First-principles data

compound, space group, functional, remark, top zone-centre optical mode [cm-1]
Ca4NSbTe, #63, PET-OMAD-S (machine-learned potential), without LO-TO splitting, 458